{"compound": "SnPb3F4Br4", "space_group": "Cm, monoclinic", "system": "+1.6% uniaxial deformation along [010], cell otherwise fixed", "method": "rVV10", "remark": "without LO-TO splitting", "highest phonon wavenumber at q = 0 (without LO–TO splitting) [cm^-1]": 323}
{"compound": "orthorhombic copper germanide", "system": "(010) biaxial strain, ε∥ = +3%, ε⊥ = 0", "method": "PET-OMAD-S (machine-learned potential)", "remark": "without LO-TO splitting", "highest phonon wavenumber at q = 0 (without LO–TO splitting) [cm^-1]": 195}